DFT results

Crystal  Method  Remark  Result
Zr5Al3C (10-10) contact to Sc2O3 (110)  r2SCAN+rVV10 with HSE06 band edges  this method failed a lab check: a barrier's change between two metals on one substrate  n-SBH 1.34 eV; p-SBH 4.35 eV
rock salt-type SrO (001)–CoAl (110) interface  r2SCAN+rVV10 with HSE06 band edges  -  n-SBH 3.06 eV
SrAg5 (11-21) contact to Si2N2O (110)  r2SCAN+rVV10 with HSE06 band edges  this method failed a lab check: a barrier's change between two metals on one substrate  n-SBH 3.87 eV; p-SBH 2.78 eV
SiGe (100) with a CoSn2 overlayer  r2SCAN with HSE06 band edges  this method failed its lab check  n-SBH 0.79 eV; p-SBH 0.24 eV
3C-SiC (100) with a V2C overlayer  r2SCAN with HSE06 band edges  this method failed its lab check  n-SBH 0.53 eV; p-SBH 1.69 eV
P-3m1 TiTe2(0001) on Pbcm PbO(100)  r2SCAN+rVV10 with HSE06 band edges  this method failed a lab check: a barrier's change between two metals on one substrate  n-SBH 1.99 eV; p-SBH 0.91 eV
VTe2/monolayer WSi2N4  r2SCAN+rVV10 with HSE06 band edges  this method failed a lab check: a barrier's change between two contacts, against spectra  n-SBH 1.696 eV; p-SBH 0.998 eV
Ta (110) contact to SeO2 (100)  r2SCAN+rVV10 with HSE06 band edges  this method failed a lab check: a barrier's change between two metals on one substrate  n-SBH 1.80 eV; p-SBH 3.22 eV
Ra (100) contact to Sr3As4 (110)  r2SCAN+rVV10 with HSE06 band edges  this method failed a lab check: a barrier's change between two metals on one substrate  n-SBH 0.23 eV; p-SBH 0.90 eV
TaSi2 (10-10) contact to Ce2N2Se (01-11)  r2SCAN+rVV10 with HSE06 band edges  this method failed a lab check: a barrier's change between two metals on one substrate  n-SBH 0.58 eV; p-SBH 1.30 eV
Ca (100) contact to BaWO4 (001)  r2SCAN+rVV10 with HSE06 band edges  this method failed a lab check: a barrier's change between two metals on one substrate  n-SBH 0.65 eV; p-SBH 5.56 eV
amorphous Hf0.6Ti0.4O1.45N0.36 on monolayer MoS2  r2SCAN with hybrid band edges  a learned potential made the glass; this method failed its lab check  conduction-band offset ΔEc (barrier for electrons) 1.142 eV; valence-band offset ΔEv (barrier for holes) 0.796 eV